HfZrO4 (space group Pc), F on the O site neighboring Ti on the Hf site, polar orthorhombic phase, Hf and Zr in alternate (001) planes, charge -1, spin 1, on the O site with 2 Hf and 1 Zr at a mean 2.11 Å, about C1 symmetry, nucleus: Ti with 6 O at 2.16 to 2.40 Å and 1 F at 2.19 Å, part of the defect and with the most spin by DD-PBE0 on HSE06 geometries (remark: transition-metal guests' couplings missed their lab check; the orbital term is left out, and may be large) → axial ⁴⁷Ti hyperfine coupling b (A∥ = a + 2b) -2.41 MHz
one Ta atom on free-standing pristine monolayer 1H-MoS2, at 2% biaxial tension by RPBE on r2SCAN+rVV10 geometries (remark: not checked against measurements; a lower state that displaces an atom of the sheet isn't counted) → barrier to pass through the sheet from its deepest site 1.86 eV
Si3Ge (P-4m2) doped with manganese to 7.5×10²⁰ cm⁻³ (2.08% of the silicon sites), ordered alloy, periodic array of neutral dopants, site beside 2 Si and 2 Ge, at the undoped r2SCAN lattice, site symmetry mm2, no spin-orbit coupling by TASK on r2SCAN geometries (remark: not checked against measurements) → theoretical band gap of the undoped host 0.756 eV
hexagonal Al3Ir (space group P6_3/mmc), suspended (11-20)-oriented film, 1.49 nm in thickness,, 7 atomic layers by PBEsol on rescaled r2SCAN geometries (remark: not checked against measurements) → excess energy over the bulk crystal (0 K) 0.177 eV/atom, excess energy per nominal surface area (0 K) 1.38 J/m²
amorphous In-Ga oxide (In:Ga = 1:1), O atom (bonded to 1 In and 2 Ga; 3.54 Å from the defect) at an O vacancy holding one H (charge -1; as H on metal; the missing O was bonded to 1 In and 3 Ga; nearest metals In at 1.5 Å, Ga at 1.7 Å, Ga at 2.1 Å, Ga at 2.7 Å and Ga at 3.0 Å) by LAK on r2SCAN geometries (remark: such values missed their lab check; a learned potential made the glass; metals trap two of the electrons, and in HSE06 such forms are almost never as stable as charge +1; includes a lasting rearrangement of the glass) → quadrupole coupling C_Q of ¹⁷O 3.87 MHz
hydroxylated rutile SnO2(110), with 4.7 terminal OH and 4.7 bridging OH per nm², reaction OH* + H2O2 → OOH* + H2O (surface group's replacement), 1.29 nm² cell by r2SCAN+rVV10 (remark: not checked against measurements; a lower path may exist; sensitive to the slab's thickness) → activation barrier (from the adsorbed state) 1.09 eV, transition-state energy (relative to the separated reactants) 0.43 eV, reverse barrier (from the adsorbed products) 1.00 eV
bare RuAl(110), ordered monolayer of the carboxylic acid C3H6O2 (R-COOH → RCOO* + ½ H2, R = ethyl), 3.99 molecules per nm², 1 per cell by r2SCAN+rVV10 on rev-vdW-DF2 geometries (remark: this kind of calculation missed its lab check; r2SCAN+rVV10's magnetism here may be an artefact; such changes were mostly too negative) → change in work function on coating -1.18 eV
fluorinated α-Al2O3(0001), with 15.3 F per nm², reaction Al(acnac)3* → Al vacancy + Al(acnac)3(g) (acnac = 4-iminopent-2-en-2-olate) at a top Al atom (originally bonded to 3 O and 3 F), 1.37 nm² cell by ωB97M-V//r2SCAN+rVV10 (remark: not checked against measurements; a state may be metastable) → desorption energy of the etch product 1.98 eV
diamond-cubic Ge (space group Fd-3m), In on Ge's site next to S on Ge's site, in its lowest form at each charge by DFT-HSE06 → relaxation volume (charge 0) 14.0 Å³, slope of the formation energy with tensile biaxial strain in the (001) plane (charge 0) -82 meV/%, slope of the formation energy with tensile strain under uniaxial stress along [110] (charge 0, minimum over orientations) -61 meV/%, slope of the formation energy with tensile strain under uniaxial stress along [110] (charge 0, maximum over orientations) -19 meV/%
P≡Si3 in place of •Si≡Si3 near the (001) Si/HfSiO4 interface, 0.7 Å into the Si from interface 1, the upper (001) face of Si against HfSiO4 by HISS (remark: one site in one model; not checked against measurements) → passivation reaction energy (negative if exothermic) exchanging atoms with black P and Si (Fermi level at mid-gap of Si) -1.46 eV
amorphous Ga-Zn oxide (Ga:Zn = 5:1), Ga atom (bonded to 5 O; 3.44 Å from the defect) at an O vacancy (charge 0; the missing O was bonded to 3 Ga; nearest metals Ga at 1.5 Å, Ga at 1.5 Å, Ga at 2.0 Å, Ga at 3.2 Å and Zn at 3.3 Å) by DFT-r2SCAN (remark: not checked against measurements; a learned potential made the glass; with the core hole its sign may differ) → initial-state Ga 1s binding-energy shift (relative to its element's mean in the defect-free film) -0.06 eV, initial-state Ga 1s binding-energy shift (relative to the same atom without the defect) 0.07 eV
bare Ta(110), ordered monolayer of the amine C6H7N (R-NH2 → RNH2*, R = phenyl), 3.72 molecules per nm², 2 per cell by rev-vdW-DF2 (remark: not checked against measurements) → work function of the uncoated surface 5.02 eV